Calculated properties

compound & functional & spacing [Å] \\
\hline
Co (0001)–ilmenite-type MgTiO$_3$ (0001) interface & r2SCAN+rVV10 & 2.28 \\